Simulation summary

rev-vdW-DF2//r2SCAN+rVV10 gives the reaction MoCl5 → MoCl4* + Cl* (opening one of the surface's Si-Si bonds) on H/Si(100)-(2×1) at one H per dimer atom (1.18 nm² cell) (remark: r2SCAN+rVV10 missed its lab check on barriers; a lower path may exist) an activation barrier (from the adsorbed state) of 1.18 eV and a transition-state energy (relative to the separated reactants) of 0.46 eV.
r2SCAN+rVV10 on r2SCAN geometries predicts that an added magnesium atom in amorphous SiOₓ at x = 1.5 (charge +2, Fermi level at mid-gap, mean over cells' lowest sites) (remark: not checked against measurements; the glass is a bond-switching model; the glass settled further in some cells) has a solution energy (against bulk Mg) of 1.47 eV and a solution energy (against a free Mg atom) of -0.35 eV.
LAK ΔSCF on r2SCAN geometries gives a Zn atom (neighbours O at 1.94, 2.04 and 2.10 Å; H at 1.66 Å; nearest metal Ga at 3.00 Å; 1.59 Å from the defect) at an O vacancy holding one H (charge -1; as H on metal; the missing O was bonded to 2 In and 2 Zn; nearest metals Zn at 1.6 Å, Zn at 2.2 Å, In at 2.3 Å, In at 2.6 Å and Zn at 3.1 Å) in non-crystalline InGaZnO₄ (remark: not checked against measurements; a learned potential made the glass; it may ionize in a larger cell; metals trap two of the electrons, and in HSE06 such forms are almost never as stable as charge +1; includes a lasting rearrangement of the glass; without the cell's charged background, about 0.2 eV higher per unit of positive charge) a core-level Zn 2p binding-energy shift (relative to its element's mean in the defect-free film) of 0.53 eV.
ωB97X-D3(BJ) predicts that the transition state of the gas-phase reaction Si(CH3)2(N(CH3)2)2 + Si(OCH3)(OSiH3)3 → Si(CH3)2(N(CH3)2)(OSi(OSiH3)3) + N(CH3)3 (singlet path; second reactant: a molecular model of a methoxy group; surface modeled: silica) has a magnitude of the imaginary frequency of 673 cm-1 and a total Hirshfeld charge on the first reactant's atoms of 0.18 e.
r2SCAN-D4/SMD//B3LYP-D4 predicts that the rupture of the silicon–silicon bond in a SiH(SiH₃)₂-SiH₃ cluster representing silicon by HF together with acetic acid in aqueous medium (3 further explicit waters, etchant at 1 mol/L, its parts already together, associative path) (remark: this method missed its lab check) has a Gibbs energy of the reactant complex relative to the separated reactants (25 °C) of 31.0 kJ/mol, a Gibbs energy of the first transition state relative to the separated reactants (Si-F forms and 3 H transfers, 25 °C) of 98.0 kJ/mol, a Gibbs energy of the intermediate relative to the separated reactants (adduct, 25 °C) of 86.0 kJ/mol, a Gibbs energy of the second transition state relative to the separated reactants (Si-Si breaks and H transfer, 25 °C) of 124.0 kJ/mol and a Gibbs energy of the product complex relative to the separated reactants (25 °C) of -23.4 kJ/mol.
rev-vdW-DF2//r2SCAN+rVV10 predicts that the reaction Ge-H* + PCl3 → Ge-Cl* + PHCl2 on H/Ge(100)-(2×1) at one H per dimer atom (1.28 nm² cell) (remark: r2SCAN+rVV10 missed its lab check on barriers) has an activation barrier (from the adsorbed state) of 0.98 eV and a transition-state energy (relative to the separated reactants) of 0.70 eV.
ωB97X-D3(BJ) predicts that gaseous Pt(CO)2(OH2)⁻ (doublet, in loosely held pieces, anion of: aquadicarbonylplatinum) has a shortest Pt-C distance of 1.888 Å.
B3LYP-D4/C-PCM gives the second transition state in the aqueous cleavage of the Ge-O bond of Ge(OH)3-OSi(OH)3 (a cluster model of SiGe's oxide) by HF2⁻ (3 further explicit waters, etchant at 1 mol/L, associative path; at this point: Ge-O breaks and H transfer) a Ge-O distance (bond to the leaving group) of 2.119 Å and a magnitude of the imaginary frequency of 120 cm-1.
RPA@PBEsol//r2SCAN+rVV10 gives HCl adsorbed on 4H-SiC(0001), with one H on each top Si atom (coverage 1.02 per nm², intact) (remark: not checked against measurements) an adsorption energy (negative if bound) of -0.06 eV.
CCSD(T)//PBE0-D3(BJ) predicts that the gas-phase reaction MoO2HF → MoO2 + HF (remark: not checked against measurements; a large T1 diagnostic) has a reaction enthalpy at 298 K of 301.4 kJ/mol.
r2SCAN+rVV10 predicts that the etch step (*N)2(*NH)SiH + H2O(g) → (*N)2(*NH)Si(OH) + H2(g) (H2O replacing H) on β-Si3N4(0001) with 6.0 NH2 and 6.0 NH per nm² (1.50 nm² cell) has a zero-point correction to the activation barrier (from the adsorbed state) of -0.14 eV, a zero-point correction to the transition-state energy (relative to the separated reactants) of -0.02 eV, a zero-point correction to the adsorption energy before reaction of 0.11 eV and a zero-point correction to the reaction energy (from the separated reactants to the separated products) of -0.13 eV.
hybrid DFT (HSE06) gives Pca21-phase HfO₂ doped with 12.5% La and 6.25% Ti (cation-site basis) and containing 3.12% compensating O vacancies (O-site basis) (stress-free, one quasi-random Hf26La4Ti2O62 cell, single domain, axis 1 the long one and 3 along the polarization as counted from fluorite) (remark: not checked against measurements; the polar phase is strongly distorted; uncertain, as one strain is very soft) a piezoelectric constant d31 of -5.6 pm/V, a piezoelectric constant d32 of 1.4 pm/V, a piezoelectric constant d15 of -15.6 pm/V and a piezoelectric constant d24 of 3.8 pm/V.
HSE06 on r2SCAN+rVV10 geometries predicts that a vacuum-separated HfO₂ (001) slab containing 6 cation planes and constructed from the nonpolar orthorhombic structure (space group Pbcn) (indexed on a 4.9 × 5.7 × 5.2 Å cell, bare) (remark: not checked against measurements; the k-mesh can miss a band edge) has an electron affinity (from the bulk band edge, mean of both faces) of 1.93 eV.
DFT (r2SCAN) gives an O atom (bonded to 4 In at 2.11 to 2.28 Å) in amorphous oxide with a metal composition of In:Ga:Zn = 2:2:1 (defect-free, quenched sample 7) (remark: such values missed their lab check; a learned potential made the glass; the sign means little, as η is near 1) a quadrupole coupling C_Q of ¹⁷O of 2.02 MHz and a field-gradient asymmetry η of 0.94.
DFT (r2SCAN) predicts that an In atom (bonded to 6 O; 3.49 Å from the defect) at interstitial H (charge -1; as H on metal; nearest metals In at 1.9 Å, In at 2.0 Å, In at 3.2 Å, In at 3.4 Å and In at 3.5 Å) in amorphous In-Ga oxide (In:Ga = 3:1) (remark: such values missed their lab check, which had only other elements; a learned potential made the glass; usually not the lowest form at this charge) has a quadrupole coupling C_Q of ¹¹⁵In of 142 MHz and a field-gradient asymmetry η of 0.77.
RPBE//rev-vdW-DF2 gives adsorbed O atom on O-precovered Rh(111), precoverage 10.2 × 10¹⁴ cm⁻² (1.57 nm² cell) (remark: the same calculation in rev-vdW-DF2 missed its lab check on clean surfaces; the clean surface's cell may differ in width) a change in adsorption energy from the clean surface (positive if weaker) of 1.06 eV.
r2SCAN with semicore states predicts that an O atom (bonded to 3 In and 1 Zn at 1.93 to 2.30 Å) in amorphous oxide with a metal composition of In:Ga:Zn = 3:2:1 (defect-free, quenched sample 1) (remark: such values missed their lab check; a learned potential made the glass; the sign means little, as η is near 1) has a quadrupole coupling C_Q of ¹⁷O of -2.07 MHz.
hybrid DFT (HSE06) predicts that the Mg-vacancy pair (Mg_{Al}–V_{O}) in α-Al₂O₃ (in its lowest form at each charge) (remark: not checked against measurements) has a lowest principal value of the elastic dipole (positive if it expands the crystal) (charge +1, Fermi level at the valence band top) of 3.9 eV, a middle principal value of the elastic dipole (positive if it expands the crystal) (charge +1, Fermi level at the valence band top) of 8.6 eV and a highest principal value of the elastic dipole (positive if it expands the crystal) (charge +1, Fermi level at the valence band top) of 14.1 eV.
PBEsol + a Boltzmann size-effect model predicts that FeB-type TiSi (space group Pnma) (averaged over orientations, single crystal with fully diffuse surfaces) (remark: not checked against measurements; its bulk resistivity comes from a calculation that missed its lab check) has a square-wire resistivity at 295 K (5 nm wide) of 77.1 μΩ cm, a square-wire resistivity at 295 K (10 nm wide) of 48.1 μΩ cm, a square-wire resistivity at 295 K (20 nm wide) of 33.3 μΩ cm and a square-wire resistivity at 295 K (50 nm wide) of 24.5 μΩ cm.
harmonic transition-state theory on rev-vdW-DF2 predicts that the reaction hfac* + HCOOH* → Hhfac* + HCOO* on Ir(211) (Hhfac: hexafluoroacetylacetone (enol), hfac: hexafluoroacetylacetonate) (remark: this method missed its lab check on barriers) has a log10 of the forward rate constant in s⁻¹ (200 °C, per site at unit coverages) of 7.4, a log10 of the forward rate constant in s⁻¹ (300 °C, per site at unit coverages) of 8.2, a log10 of the forward rate constant in s⁻¹ (400 °C, per site at unit coverages) of 8.8 and a log10 of the backward rate constant in s⁻¹ (300 °C, per site at unit coverages) of 2.6.
r2SCAN+rVV10 gives one CO molecule in amorphous SiO2 (at one cell's bottleneck, in a ring of 8 Si and 8 O atoms, centred 2.08 Å from the nearest atom of the undisturbed glass, closest contact O to O 2.57 Å) (remark: a learned potential made the glass) a length of the hop over the barrier of 6.0 Å, a largest net move of an atom of the glass in the hop over the barrier of 0.3 Å, a barrier of that single hop from its shallower side (at coarser settings) of 0.71 eV and a barrier of that single hop from its deeper side (at coarser settings) of 1.18 eV.
r2SCAN+rVV10 predicts that tetragonal (P42/nmc) Hf0.5Zr0.5O2 with Ga on 6.25% of the cation sites and compensating vacancies on 1.56% of the O sites (clamped to the polar phase's (001) plane at -1% biaxial strain, in its own lowest orientation, one quasi-random Hf15Zr15Ga2O63 cell) (remark: this method missed its lab check; linear only in small fields) has a mean static permittivity (at fixed strain) of 45.4, a static permittivity normal to the film (at fixed strain, with its fourfold axis in the film's plane) of 63.1, a lowest principal static permittivity (at fixed strain) of 18.2, a middle principal static permittivity (at fixed strain) of 54.9 and a highest principal static permittivity (at fixed strain) of 63.2.
optB88-vdW//rev-vdW-DF2 gives the reaction CH3CH2CH2* → CH3CHCH2* + H* on Ru(10-11) (remark: the same calculation in rev-vdW-DF2 missed its lab check) an activation barrier from the adsorbed reactant of 0.22 eV.
DFT (r2SCAN) gives an O atom (bonded to 2 Ga and 2 Zn; 2.96 Å from the defect) at interstitial H (charge -1; as H on metal; nearest metals Zn at 1.7 Å, In at 1.9 Å, Zn at 2.8 Å, Zn at 2.9 Å and Zn at 3.2 Å) in amorphous oxide with a metal composition of In:Ga:Zn = 1:3:6 (remark: such values missed their lab check; a learned potential made the glass; usually not the lowest form at this charge) a quadrupole coupling C_Q of ¹⁷O of 2.78 MHz and a field-gradient asymmetry η of 0.20.
r2SCAN+rVV10 gives cubic rocksalt (B1) GaN with 25% lutetium substitution on the cation sublattice (stress-free, one quasi-random Ga36Lu12N48 cell) (remark: the same calculation in HSE06 missed its lab check) a computed band gap (counting any defect levels) of 1.68 eV.
CCSD(T)//ωB97X-D3(BJ) predicts that gas-phase negative ion formation via e⁻ + RuH₃ → RuH₂ + H⁻ (remark: not checked against measurements) has a thermochemical threshold energy at 0 K of 1.85 eV.
CCSD(T)//ωB97X-D3(BJ) gives the gas-phase ligand exchange NbBr5 + Al(CH3)3 → Nb(CH3)Br4 + Al(CH3)2Br (remark: not checked against measurements) a reaction enthalpy at 298 K of -49.8 kJ/mol.
ωB97M-V//ωB97X-D3(BJ) predicts that gaseous TiEtCl2⁻ (triplet, rearranged, anion of: dichloro(ethyl)titanium) (remark: the singlet is spin-contaminated, so the true gap is probably about twice this) has an electronic energy of the singlet relative to the triplet of 0.23 eV.
r2SCAN+rVV10 gives a neutral Sb atom on As's site in clean GaAs(001)-β2(2×4) (2.55 nm² cell) (remark: this method missed its lab check) a segregation energy from the seventh atomic layer to the top atomic layer (negative if favourable) of -0.51 eV, a segregation energy from the seventh atomic layer to the third atomic layer (a fourfold site) (negative if favourable) of -0.32 eV, a segregation energy from the seventh atomic layer to the third atomic layer (a threefold site next to one anion) (negative if favourable) of -0.57 eV and a segregation energy from the seventh atomic layer to the fifth atomic layer (negative if favourable) of -0.15 eV.
r2SCAN+rVV10 predicts that a vacuum-separated ZrO₂ (101) slab containing 7 cation planes and constructed from the nonpolar orthorhombic structure (space group Pbcn) (indexed on a 5.0 × 5.6 × 5.2 Å cell, bare) (remark: not checked against measurements) has an energy of the crystal that it was cut from relative to the bulk monoclinic (P21/c) phase of 142.5 meV per cation.
HSE06 (relaxed in HSE06) predicts that interstitial O in amorphous In-Ga oxide (In:Ga = 2:1) (at a site where it rests at charge 0 as a peroxide ion, with O bonded to Ga at 1.86 Å, In at 2.17 Å, and O bonded to In at 2.22 Å, In at 2.52 Å) (remark: a learned potential made the glass; not checked against measurements, and a related check on crystals missed; one site in one model; includes a lasting rearrangement of the glass; a lower form of another sort isn't counted) has a transition level below conduction band (0/-1) of 0.34 eV, a transition level below conduction band (-1/-2) of 1.62 eV, a transition level above valence band (0/-1) of 2.02 eV and a transition level above valence band (-1/-2) of 0.75 eV.
DFT (PBEsol) gives C at an interstitial site (Cᵢ) in Al₃Zr (space group I4/mmm) (D023 structure) (remark: not checked against measurements) a formation energy relative to that of C's most stable site (extreme Al-rich limit, where a native defect costs no energy) of 0.00 eV, a formation energy relative to that of C's most stable site (extreme Zr-rich limit, where a native defect costs no energy) of 0.00 eV and a formation energy relative to that of C's most stable site (chemical potentials midway between their two extremes) of 0.00 eV.